First-principles data

crystal	space group	functional	density [g/cm³]	energy above competing phases [meV/atom]	cohesive energy [eV/atom]
K₂AgBSe₄	P1̄, No. 2	GGA-PBE	3.03	18	3.22